Calculations on the (100) ZrAu3 surface [Pmmn] (7.2 Å thick film) with hybrid DFT (HSE06) yield a calculated band gap of 0.00 eV.